Calculated properties

AlNi (Pm3̄m, #221), vanadium-on-Ni substitution, element-rich limits at μi = μi(pure element) or where a vacancy formation energy reaches zero, other compounds neglected / PBEsol on r2SCAN geometries (remark: not checked against measurements) / defect formation energy of dissolved V, Ni-rich chemical potentials, bulk V reference 1.88 eV / defect formation energy of dissolved V, Al-rich chemical potentials, bulk V reference 0.76 eV
additional antimony atom in an amorphous SiBCN matrix containing 8% hydrogen, charge state q = +1, electron chemical potential at midgap, average over the cells' most stable sites / DD-PBE0 on r2SCAN geometries (remark: not checked against measurements; the glass is a bond-switching model; the guest binds to a flaw of the glass in some cells; the glass settled further in some cells; charge or spin leaves the guest in some cells; an electronic state is unsure) / formation energy with μ_Sb set to the energy of an isolated Sb atom -0.74 eV
TaN (P6̄2m, #189), Ni-on-Ta substitution (NiTa), most favorable crystallographically distinct site / PBEsol on r2SCAN geometries (remark: not checked against measurements; may not be converged with the cell's size) / Ni impurity formation energy, referenced to bulk Ni and bulk Ta 3.56 eV
AlRh (Pm3̄m, #221), Zr-on-Al substitution (ZrAl), element-rich limits at μi = μi(pure element) or where a vacancy formation energy reaches zero, other compounds neglected / r2SCAN (remark: not checked against measurements) / defect formation energy of dissolved Zr, Rh-rich chemical potentials, bulk Zr reference -1.05 eV / defect formation energy of dissolved Zr, Al-rich chemical potentials, bulk Zr reference 0.73 eV